Q: What does DFT (PBEsol) give for the band of the rock of CH3 bonded to three Ru (6 modes per cell) at the reacting site after the step AlMe2* → AlMe* + Me* (earlier: AlMe3 monomer dissociates at its bond to Me) on clean Ru(0001) (cell area 1.0 nm²) (remark: such values missed their lab check in r2SCAN+rVV10; one Me had left the Al atom beforehand, which the equation doesn't show; the product may have lower forms)?
A: The intensity-weighted ⟨ν̃_harm⟩ is 434 cm⁻¹.

Q: What does r2SCAN-D4//ωB97X-D3(BJ) give for the ligand redistribution Al(CH3)2Cl(g) + GeH4(g) → AlH(CH3)Cl(g) + GeH3CH3(g) (remark: not checked against measurements)?
A: The molar reaction enthalpy Δ_rH at T = 298 K is 23.8 kJ/mol.

Q: What does HSE06 (relaxed in HSE06) + transition-state theory with r2SCAN prefactors give for a V_O filled by one H in amorphous In-Si-O, In:Si = 5:1 (site-averaged value) (remark: a learned potential made the glass; not checked against measurements; in r2SCAN it would probably ionise first at some sites)?
A: The log10 of the hop rate (s⁻¹) for the lowest-barrier jump of metal-bound H to form a hydroxyl, charge state +1, 100 °C is -1.8, the log10 of the hop rate (s⁻¹) for the lowest-barrier jump of metal-bound H to form a hydroxyl, charge state +1, 250 °C is 2.4 and the log10 of the hop rate (s⁻¹) for the lowest-barrier jump of metal-bound H to form a hydroxyl, charge state +1, 400 °C is 4.8.

Q: What does B3LYP-D4/C-PCM give for the aqueous oxidation of the Si-H bond of Si(GeH3)3-H (a cluster model of SiGe) by peracetic acid with HF (3 further explicit waters, etchant at 1 mol/L, its parts already together, one-step oxidation) (remark: this method missed its lab check)?
A: The G(top) − G(bottom) at 25 °C for the two points that set the ωB97M-V barrier is 119.1 kJ/mol.

Task: estimate the LAK on r2SCAN geometries result for an O atom (bonded to 2 Ga and 2 Zn; 3.19 Å from the defect) at an O vacancy (charge 0; the missing O was bonded to 1 Ga and 2 Zn; nearest metals Ga at 1.5 Å, Zn at 1.5 Å, Zn at 2.2 Å, Zn at 3.2 Å and Zn at 3.6 Å) in amorphous gallium-zinc oxide (1:5 Ga:Zn) (remark: such values missed their lab check; a learned potential made the glass).
Answer: ¹⁷O C_Q -1.87 MHz

Q: What does HISS give for H_i near a-SiO2 on β-Ga2O3(010) (1.6 Å into the amorphous SiO2 from interface 2, bonded to 1 O at charge +1, bonded to 1 Ga at charge -1, Fermi level at the VBM of β-Ga2O3, against H2 molecules) (remark: one site in one model; not checked against measurements)?
A: The ΔH_f (q = +1) is -4.55 eV.

Q: What does r2SCAN with semicore states give for an O atom (bonded to 3 In at 2.09 to 2.15 Å) in amorphous indium-zinc oxide (5:1 In:Zn) (pristine, quenched model 4) (remark: such values missed their lab check; a learned potential made the glass)?
A: The ¹⁷O C_Q is 5.35 MHz.

Task: estimate the ωB97M-V/SMD//B3LYP-D4 result for the third transition state in the aqueous cleavage of the Si-O bond of Si(NH2)2(OH)-OSiH3 (a cluster model of silicon oxynitride) by HF with HCl (3 further explicit waters, etchant at 1 mol/L, its parts already together, associative path; at this point: 3 H transfers).
Answer: WBI of the Si–O bond to the leaving group 0.69, central Si atomic charge (IAO) 1.86 e and intrinsic atomic orbital (IAO) charge of the departing oxygen -1.02 e

Q: What does DD-RSH-CAM give for the Ag interstitial in tetragonal ordered Mg0.5Zn0.5Se in P-4m2 (chemically ordered alloy) (remark: a lower state may be missing; this method missed its lab check)?
A: The maximum stable charge state, q_max is 1 e and the lowest value of q among the stable charge states is -1 e.

Q: What does ωB97M-V//ωB97X-D3(BJ) give for the product complex of the gas-phase ligand exchange WH(O)2Cl + AlH3 → WH2(O)2 + AlH2Cl (singlet) (remark: not checked against measurements)?
A: The ΔH_298 with respect to the isolated reactants is -167.9 kJ/mol.

Task: estimate the DD-RSH-CAM result for Ag at the Al position in monoclinic Al7BN8 in Cm (ordered alloy, Wyckoff position 4b, coordinated by 4 N at an average distance of 1.90 Å) (remark: less sure for a partly filled d or f shell).
Answer: (-1/-2) thermodynamic transition level above the valence band edge 2.65 eV and (-1/-2) thermodynamic transition level below the conduction band edge 3.24 eV

Q: What does ωB97M-V/SMD//B3LYP-D4 give for Si-O bond cleavage in Si(OH)3-OH by H2PO4⁻ in aqueous solution (3 additional explicit water molecules, 1 M etchant, associative mechanism) (remark: this method missed its lab check)?
A: The electronic energy of the first transition state (Si-O bond formation) relative to the separated reactants is -23.8 kJ/mol, the electronic energy of INT1 (adduct) relative to the isolated reactants is -32.2 kJ/mol, the ΔE_elec of transition state TS2 (2-fold H transfer) vs. separated reactants is -4.2 kJ/mol, the electronic energy ΔE of intermediate 2 (adduct) referenced to the free reactants is -22.2 kJ/mol and the electronic energy of the third intermediate (an adduct) with respect to the isolated reactants is -20.8 kJ/mol.

Task: estimate the r2SCAN on r2SCAN+rVV10 geometries result for a C atom (bonded to 2 H, N and C; one of 2 alike) of intact adsorbed HNEt2 on clean Mo(110) (at a coverage of 0.89/nm²).
Answer: Bader atomic charge q(C) in the electronic ground state 0.34 e, Q_Bader of C (final state, incl. core-hole charge) -0.78 e and adsorbate Bader electron gain in the core-hole state (overstates charge transfer) 0.40

Task: estimate the DFT (PBEsol) result for the band of the Si-O stretch of O bonded to Hf and Si (mixed with the C-C stretch of CH3 bonded to C; the higher in wavenumber of 2 such; 2 modes per cell) at the reacting site after the step O-H* + (O)2Hf(NEtMe)2* → (O)3Hf(NEtMe)* + HNEtMe (earlier: Hf(NEtMe)4 binds at O-H and loses NEtMe as HNEtMe, then the grafted group loses NEtMe as HNEtMe to another O-H) on amorphous SiO2 slab bearing 4.1 OH per square nanometer of surface (cell area 1.5 nm²) (remark: one small patch, and a learned potential made the glass; the product may have lower forms).
Answer: avg. bond length (stretching bonds) 1.609 angstrom

Q: What does LAK on r2SCAN geometries give for an O atom (bonded to 1 Ga and 3 Zn; 3.79 Å from the defect) at interstitial H (charge -1; as a hydroxyl; nearest metals Zn at 2.3 Å, Zn at 2.4 Å, Zn at 2.6 Å, Zn at 2.7 Å and Ga at 3.0 Å) in amorphous gallium-zinc oxide (1:2 Ga:Zn) (remark: such values missed their lab check; a learned potential made the glass; metals trap two of the electrons, and in HSE06 such forms are almost never as stable as charge +1; includes a lasting rearrangement of the glass)?
A: The ¹⁷O C_Q is 1.89 MHz.

Task: estimate the LAK on r2SCAN geometries result for the P-4m2 phase of GaAlAs2 in which carbon substitutes for 6.25% of the arsenic atoms (1.4×10²¹ dopants per cm³) (ordered alloy, periodically repeated neutral dopants, lattice constants fixed at the undoped r2SCAN values, no SOC) (remark: not checked against measurements).
Answer: root-mean-square matrix element for hole scattering by dopants, multiplied by the cell volume, at wavevector transfer 0.78 Å⁻¹ and 0.23 eV from the band edge 53 eV Å³

Q: What does TASK on r2SCAN geometries give for Zn2SnO4 (P4122) doped with In on 3.12% of the Zn sites (7.7×10²⁰ cm⁻³) (neutral impurity under periodic boundary conditions, site surrounded by 6 O, site-symmetry group 2, cell held at the undoped r2SCAN lattice, without spin-orbit coupling) (remark: not checked against measurements; another form is close in energy, and other methods may prefer it)?
A: The number of conduction electrons per impurity atom is 1.

Q: What does DD-PBE0 on HSE06 geometries give for Rh on Al's site in α-Al2O3 in R-3c (charge -2, spin 1, about C3 symmetry, nucleus: O with 4 Al at 1.84 to 2.00 Å, 4.83 Å from the atom with the most spin, mean of 3 alike)?
A: The ¹⁷O A_iso is -1.25 MHz, the anisotropic part b of the ¹⁷O hyperfine interaction (A∥ = a_iso + 2b) is -0.28 MHz, the ¹⁷O quadrupole coupling constant is 3.05 MHz and the net spin within the atom's Voronoi cell is 0.003 electrons.

Task: estimate the HISS result for O_i point defect near the interface of a-ZrO2 on a-Al2O3 (distance to interface 2 = 5.1 Å, in a-Al2O3, CN(O) = 2 at q = +2, CN(Al) = 3 at q = -2) (remark: one site in one model; a metastable level in HSE06; the defect moves or rebonds away from this site; its depth differs with its charge; the same calculation in HSE06 missed its lab check).
Answer: trap energy E_T − E_V for the +1/0 transition, with respect to the a-ZrO2 valence band 1.48 eV

Q: What does r2SCAN-D4//ωB97X-D3(BJ) give for the gas-phase protolysis SiH(N(CH3)2)3 + HI → SiI(N(CH3)2)3 + H2 (remark: the same calculation in ωB97M-V missed its lab check on activation energies; a far lower saddle may exist)?
A: The activation enthalpy at 298 K relative to the separated reactants on the singlet surface is 87.6 kJ/mol.

Q: What does rev-vdW-DF2 give for AlH3(N(CH3)3) adsorbed on Al/Ni-terminated NiAl(110) precovered with 3.7 (Cp) per nm² (surface cell area 1.64 nm²) (remark: the layer rearranges into a higher form than its reference, and a lower one may exist)?
A: The net Bader charge of the adsorbate is 0.41 e and the change in surface work function after adsorption is -0.18 eV.

Q: What does HSE06 hybrid DFT give for interstitial oxygen in amorphous InGaZnO4 (mean over 3 sites with 2 Ga + 1 Zn around the defect's anion) (remark: a learned potential made the glass; not checked against measurements; it may sooner change its charge at some sites; a lower hop is often missed)?
A: The lowest single-hop barrier (charge -2, the spare oxide ion moves on) is 0.96 eV.

Task: estimate the r2SCAN meta-GGA result for cubic BaSnO3 (barium stannate) in Pm-3m (cubic perovskite, uniaxial tensile stress along [100], all other stress components zero) (remark: past the first instability in r2SCAN).
Answer: volume change at 7.5% tensile strain 4.2 %, volume change at 10% tensile strain 5.7 %, volume change at 12.5% tensile strain 7.3 %, volume change at 15% tensile strain 8.9 %, volume change at 17.5% tensile strain 10.6 % and volume change at 20% tensile strain 12.3 %

Q: What does DD-RSH-CAM give for Sr on Sc's site in cubic Sc2O3 in Ia-3 (on the 8a site with 6 O neighbours at a mean 2.12 Å)?
A: The nearest-neighbor Sr-O distance (charge state +1) is 2.36 angstrom, the Sr dopant offset from the lattice site at q = +1 is 0.00 angstrom, the nearest-neighbor Sr-O distance (charge state -1) is 2.38 angstrom and the Sr dopant offset from the lattice site at q = -1 is 0.01 angstrom.

Task: estimate the DFT (PBEsol) result for Zn_3/θ-TaN(0001) with 1 ML NH occupying the next N sites (most stable structure that is 3D or stands on the surface) (remark: an idealized termination).
Answer: shortest Zn-Zn distance in the cluster 2.70 angstrom, shortest interatomic distance to H in the surface 2.56 angstrom, net atomic charge summed over the cluster, Bader method 0.02 e, m_s of the cluster (Hirshfeld, net) 0.0 μ_B and cluster/support interaction energy with the isolated cluster kept at its adsorbed geometry (positive for attraction) 0.26 eV

Q: What does RPBE-D3//r2SCAN+rVV10 give for SiH3(NMe2) adsorbed on bare diamond(100), with symmetric dimers (2×1) (0.99 intact molecules per nm²) (remark: the same calculation in r2SCAN+rVV10 missed its lab check; at best metastable, as a reacted form is lower in r2SCAN+rVV10)?
A: The E_ads (negative for stable adsorption) is -0.40 eV.

Task: estimate the rev-vdW-DF2 result for the band of the antisymmetric C-H stretch of CH3 bonded to Si (6 modes per cell) at the reacting site after the step O-H* + SiMe3(NMe2) → O-SiMe3* + HNMe2 on amorphous HfO2 with 6.7 OH per nm² (1.2 nm² cell) (remark: one small patch, and a learned potential made the glass; the product may have lower forms).
Answer: avg. bond length (stretching bonds) 1.104 angstrom

Task: estimate the r2SCAN molecular dynamics result for one impact of a neutral 15 eV Ar atom on GaN(0001) carrying 3 Cl per 4 outermost Ga (θ = 0° from the surface normal, impact parameter b = 1.42 Å (Cl, height 1.8 Å) and 0.16 Å (Ga, depth 0.1 Å), T_slab = 0 K, depth = 0 at the topmost host atom, negative above) (remark: one trajectory, not a mean).
Answer: projectile nearest-neighbour distance after 46.4 fs 2.34 angstrom, projectile nearest-neighbour distance after 63.1 fs 2.02 angstrom, projectile nearest-neighbour distance after 127.7 fs 2.94 angstrom, projectile nearest-neighbour distance after 150.1 fs 3.12 angstrom, projectile nearest-neighbour distance after 169.8 fs 3.21 angstrom and projectile nearest-neighbour distance after 209.1 fs 3.57 angstrom

Task: estimate the PBEsol ΔSCF on r2SCAN geometries result for P at the Si position complexed with Sc at the Si position in 4H-silicon carbide in P63mc (4H polytype, charge 0, on the Si site with 4 C at 1.88 to 1.89 Å, atom: P with 4 C at 1.75 to 1.83 Å, part of the defect) (remark: such values missed their lab check, which had only other elements).
Answer: P 2p core-level binding energy shift relative to substitutional P on the Si site in charge state +1 -0.52 eV

Task: estimate the RPBE on rescaled r2SCAN geometries result for a free-standing [100] NW (diameter 0.63 nm) of tetragonal Os2Al3 in I4/mmm (7 atoms per unit cell, composition Al4Os3) (remark: functionals differ widely on its moments).
Answer: max. site magnetic moment 0.33 μ_B, lowest site magnetic moment (largest moment taken as positive) -0.06 μ_B and signed sum of atomic magnetic moments in the 7-atom cell 0.53 μ_B

Q: What does r2SCAN+rVV10 give for a Ga atom (in C4H10GaO; bonded to O and C, and to 2 O of the surface) of the adsorbed product of the step O-GaEt2* + N2O → O-GaEt(OEt)* + N2 (earlier: GaEt3 binds at O-H and loses Et as C2H6) on hydroxylated β-Ga2O3(010) (5.8 terminal OH/nm², 5.8 bridging OH/nm²) (at a coverage of 0.73/nm²) (remark: the product may have lower forms)?
A: The internuclear distance of the gallium-oxygen bond is 1.90 angstrom, the internuclear distance of the gallium-carbon bond is 1.95 angstrom, the shortest Ga–O bond length to the surface is 1.85 angstrom, the longest Ga–O(surf) bond length is 1.96 angstrom and the height relative to the topmost heavy atom of the surface before adsorption is -0.1 angstrom.

Q: What does HISS give for a Si vacancy near the interface of Si3N4 on Si(001) (1.2 Å into the Si from interface 1, at a site bonded to 2 N + 2 Si) (remark: one site in one model; the defect moves or rebonds away from this site; includes a wider rearrangement of the stack; its rebonding leaves an atom further out short of a bond; the same calculation in HSE06 missed its lab check)?
A: The U_eff = E(q+1) + E(q−1) − 2E(q) at q = -1 is 0.74 eV.